cubic ZnTe, Te-site C (C_Te), in the q = -2 charge state by r²SCAN => distance from C to Zn (the 4 nearest Zn) 1.97 Å, stretching force constant between C and Zn (the 4 nearest Zn) 9.0 eV/Å²